DFT results

Q: What does our DFT code and PySCF (periodic CASCI) give for Cs2NaInCl6 doped with trivalent chromium?
A: The E(²E) is 1.686 eV, the Stokes shift (4T2) is 0.364 eV and the optical emission energy is 1.030 eV.

Task: estimate the embedded-cluster CASCI(3,5) on r2SCAN orbitals result for Cs2KScF6:Cr³⁺ at 2.7 GPa.
Answer: E(²E) 1.970 eV, Stokes shift (4T2) 0.342 eV and optical emission energy 1.420 eV

Task: estimate the VASP and PySCF (embedded CASSCF) result for the chromium(III) impurity in Rb2KAlF6 at a pressure of 6 gigapascals.
Answer: E(²E) 2.444 eV, Stokes shift (4T2) 0.275 eV and optical emission energy 1.774 eV

Task: estimate the VASP and PySCF (embedded CASSCF) result for Cs2LiInF6:Cr³⁺ at 4 GPa.
Answer: E(²E) 2.441 eV, Stokes shift (4T2) 0.361 eV and optical emission energy 1.418 eV

Task: estimate the embedded-cluster CASCI(3,5) on r2SCAN orbitals result for Cs2NaInF6:Cr³⁺ at 3 GPa.
Answer: E(²E) 1.957 eV, ⁴A_2 → ⁴T_2 absorption energy 1.737 eV and optical emission energy 1.380 eV

Q: What does our DFT code and PySCF (periodic CASCI) give for Rb2KGaCl6 doped with trivalent chromium?
A: The E(²E) is 1.698 eV, the ⁴A_2 → ⁴T_2 absorption energy is 1.449 eV and the optical emission energy is 1.130 eV.

Q: What does embedded-cluster CASCI(3,5) on r2SCAN orbitals give for the chromium(III) impurity in Cs2KInF6 at a pressure of 7 gigapascals?
A: The E(²E) is 1.969 eV, the Stokes shift (4T2) is 0.337 eV and the optical emission energy is 1.456 eV.

Q: What does embedded-cluster CASCI(3,5) on r2SCAN orbitals give for K2LiAlF6:Cr³⁺ at 5 GPa?
A: The E(²E) is 1.949 eV, the ⁴A_2 → ⁴T_2 absorption energy is 1.933 eV, the Stokes shift (4T2) is 0.330 eV and the optical emission energy is 1.603 eV.